Computed values

crystal & symmetry & system & method & remark & result \\
\hline
tetragonal VPt2Ag & P4/mmm, No. 123 & - & DFT (LDA) & - & mean atomic volume 14 Å³/atom \\
tetragonal BaTiRuAs2 & I-4m2, No. 119 & - & SCAN & - & DOS within ~0.2 eV of EF 0.492 states/eV per atom \\
orthorhombic ZnPt2In & Pmm2, No. 25 & - & HSE12 & - & lowest zone-centre optic mode frequency (negative when imaginary) 35.55 1/cm \\
orthorhombic ordered BeTe0.75Se0.25 & Amm2, No. 38 & +3% biaxial strain in the (010) plane, other dimensions held & GFN1-xTB (tight binding) & without LO-TO splitting & highest optical phonon frequency at Γ 654 1/cm \\
chalcopyrite BeGeN2 & - & +2.4% biaxial strain in the (001) plane & PET-OMat-S (machine-learned potential) & - & energy difference ΔE with respect to the unstrained lattice 11.03 meV/atom; average in-plane stress (tensile positive) 7.612 GPa \\
rhombohedral In4AlP4Sb & R3m, No. 160 & on the lattice of In4AlAs4Sb & DFT (r2SCAN) & - & lowest zone-centre optic mode frequency (negative when imaginary) 39.37 1/cm \\
rhombohedral ScFBrI & R3m, No. 160 & - & r2SCAN+D3(BJ) & doubtful & electron effective mass 1.27 m_e \\
orthorhombic ordered Sc0.5In0.5N & Amm2, No. 38 & - & hybrid DFT (HSE06) & - & formation enthalpy -0.9 eV/atom \\
OsOCl2 & Immm & - & RPA@r2SCAN & - & formation enthalpy -0.7 eV/atom \\
rhombohedral GaAl3SbAs3 & R3m, No. 160 & -3.6% uniaxial strain along [1-100] & DFT (LDA) & - & lowest zone-centre optic mode frequency (negative when imaginary) 42.79 1/cm \\
tetragonal ordered K2Se0.5Te0.5 & P4/mmm, No. 123 & - & DFT-PBEsol & - & mean atomic volume 40 Å³/atom \\
tetragonal GaAl2P2As & I-4m2, No. 119 & +3% uniaxial strain along [110] & PET-MAD-S 1.6 (machine-learned potential) & - & Tr(κL)/3 at room temperature 42.32 W/mK; phonon thermal conductivity perpendicular to the c-axis at room temperature 49.07 W/mK; isotopically pure lattice thermal conductivity κ_pure at room temperature, averaged over x, y and z 43.42 W/mK \\